When TaNbP2 [P-6] is calculated with PET-OMAD-S (machine-learned potential), the formation energy per atom is -0.44 eV/atom.